Q: What does r²SCAN give for RbF2 in I4/mmm?
A: The lattice constant a is 3.894 angstrom, the cell parameter along the c axis is 7.400 angstrom, the crystallographic density Dx is 3.655 g/cm³, the nearest-neighbor distance averaged over all atoms is 2.218 angstrom and the mean nearest-neighbour (NN) distance of rubidium for a coordination number of 2 is 2.716 angstrom.